Computed values

* Si5C [P-4m2, tetragonal]: HLE17 DOS near EF (about ±0.4 eV) 0.012 states/eV per atom
* AgAu4Nb [P4/mmm, tetragonal], (110) facet, 8.1 Å thick layer: r2SCAN+SOC DOS near EF (about ±0.2 eV) 0.566 states/eV per atom
* Al6GaP4As3 [R3m, rhombohedral], neutral interstitial H atom, 42-atom supercell: DFT-LDA (remark: doubtful) cell spin magnetic moment 0.002 Bohr magnetons, maximum spin magnetic moment on a single atom 0.000 Bohr magnetons
* CuPd2Mg [Fm-3m, cubic], (110) facet, 6.4 Å thick layer: DFT (PBEsol) surface energy per unit area 1.51 J/m2
* Zn2Cd2STe3 [Pm, monoclinic], Al replacing Zn (next to 4 Te), substitution level 1/8: r2SCAN+SOC (remark: doubtful: it includes the strain energy of another functional's geometry) substitution energy E_sub 1.11 eV
* martensitic SnCo2Nb, neutral Nb vacancy defect (14-fold site), 32-atom supercell: TM DOS near EF (about ±0.4 eV) 0.497 states/eV per atom, spin polarisation of the electronic states near the Fermi level -14.06 %, cell spin magnetic moment 16.07 Bohr magnetons, maximum spin magnetic moment on a single atom 1.183 Bohr magnetons
* AlTi4C2O [Amm2, orthorhombic]: r2SCAN+rVV10 computed bandgap 0.00 eV
* FeMoO4Cl [P4/nmm], sheet, 2 layers: r2SCAN+rVV10 (remark: not the ground state) energy of cleavage 0.51 J/m2
* ilmenite NiTiO3 [R-3]: MGGAC (remark: not the ground state) maximum spin magnetic moment on a single atom 1.681 Bohr magnetons [lab value: ordered moment 2.3 μB (for Ni, neutron diffraction)]
* Ca2MnIr4P3 [P-4m2], Cu substituting for Ir (site 2 of 3), 25% Cu: hybrid DFT (HSE06) (remark: not the ground state) DOS near EF (about ±0.4 eV) 0.374 states/eV per atom, spin polarisation of the electronic states near the Fermi level -0.47 %, cell spin magnetic moment 4.049 Bohr magnetons, maximum spin magnetic moment on a single atom 4.024 Bohr magnetons
* monoclinic VTe2 [C2/m], sheet, 1 layer: rVV10 DOS near EF (about ±0.2 eV) 0.893 states/eV per atom, spin polarisation of the electronic states near the Fermi level 59.65 %, maximum spin magnetic moment on a single atom 1.301 Bohr magnetons
* AuYSi [P-62m, hexagonal], (10-10) facet, 6.0 Å thick layer: hybrid DFT (HSE06) computed bandgap 0.00 eV
* In2CoNiSb2 [R3m], (11-20) surface, 8.7 Å film: rev-vdW-DF2 (remark: doubtful: it includes the strain energy of another functional's geometry) surface energy per unit area 0.86 J/m2
* vanadium(II) sulfide [P-6m2, hexagonal], neutral interstitial B atom, 36-atom supercell, S-rich conditions: rVV10 (remark: doubtful: it includes the strain energy of another functional's geometry) E_form 4.20 eV
* CoAl2 [P4/mmm], Cd substituting for Al, 1 in 16: DFT (r2SCAN) substitution energy E_sub 1.18 eV
* MoWTa2 [P4mm, tetragonal]: EAM (force field) (remark: without LO-TO splitting) ω_max(Γ) 192 1/cm
* NiPtCo2Fe2 [P3m1, trigonal], neutral Ni antisite on the Co site (11-fold site), 36-atom supercell, referenced to the pure elements: r2SCAN+rVV10 E_form -0.21 eV
* Fe9S8 [Fm-3m, cubic]: SevenNet-l3i5 (machine-learned potential) K0 155 GPa
* WNbSi3C5 [P3m1, trigonal], neutral interstitial Cu atom, 40-atom supercell, referenced to the pure elements: DFT (r2SCAN) (remark: doubtful: the cells may differ in a second way, such as a distortion that only some of them made, so their differences needn't come from the stated change) E_form 1.06 eV
* PtCoCa2N [P4/mmm, tetragonal], neutral Co vacancy defect, 30-atom supercell, referenced to the pure elements: DFT (PBEsol) (remark: doubtful) E_form 1.78 eV
* orthorhombic zinc silicon nitride, S replacing N (site 2 of 2), substitution level 1/16: DFT (PBEsol) substitution energy E_sub 3.63 eV
* ZrTi3Ge2 [Fmm2]: DFT (r2SCAN) K0 132 GPa
* Mn2Al5 [R-3m], neutral Mn vacancy, 28-atom cell: DFT (PBEsol) DOS near EF (about ±0.4 eV) 0.464 states/eV per atom
* GaCo3, (100) film, approximately 7 Å thick: WC DOS near EF (about ±0.2 eV) 1.460 states/eV per atom, spin polarisation of the electronic states near the Fermi level -68.39 %, maximum spin magnetic moment on a single atom 1.780 Bohr magnetons
* AgLaOSe [P4/nmm, tetragonal]: DFT-LDA average electron effective mass 0.22 m_0
* ZrS2 [Fd-3m]: DFT (PBEsol) formation energy from the elements -1.59 eV atom⁻¹ [lab value: ZrS2 (hexagonal, P-3m1): formation enthalpy -577.4 kJ/mol (298 K)]
* Al6Fe [Cmcm, orthorhombic], Sn replacing Fe, dopant: Sn, 25%: DFT (r2SCAN) DOS near EF (about ±0.4 eV) 0.405 states/eV per atom
* In2AgNi [Imm2, orthorhombic], (100) facet, 8.8 Å thick layer: DFT (PBEsol) WF 4.11 eV
* Ta2ZrMgO8 [P2, monoclinic], P replacing O (site 2 of 4), substitution level 1/16: optB88-vdW cell spin magnetic moment 1 Bohr magnetons, maximum spin magnetic moment on a single atom 0.482 Bohr magnetons
* Ni2PtSi3 [R3m, rhombohedral], Bi replacing Si (site 1 of 3), substitution level 1/12: DFT (r2SCAN) substitution energy E_sub 1.60 eV
* L12 Pt3Cr, Ge replacing Pt, dopant: Ge, 16.7%: vdW-DF-cx DOS near EF (about ±0.4 eV) 0.800 states/eV per atom, spin polarisation of the electronic states near the Fermi level 46.42 %, cell spin magnetic moment 6.744 Bohr magnetons, maximum spin magnetic moment on a single atom 3.184 Bohr magnetons
* In6Rh4La [I-42m, tetragonal]: DFT (r2SCAN) cell parameter a 6.926 Å, c lattice constant 9.941 Å, density ρ 8.632 g/cm3, average nearest-neighbor distance 2.693 Å, shortest interatomic distance d_min 2.633 Å